The reaction O-InMe2* + OH → O-InMe(OH)* + Me (ligand's substitution by a radical; following O-H* + InMe3 → O-InMe2* + CH4; the grafted In is bonded to one O and one OH of the surface) on hydroxylated bixbyite In₂O₃(111) with 3.4 bridging OH/nm² (1.78 nm² cell) was studied in r2SCAN+rVV10 (remark: other bonds change too), where its In–O distance for the bond formed in the reaction, in the product equals 2.06 angstrom.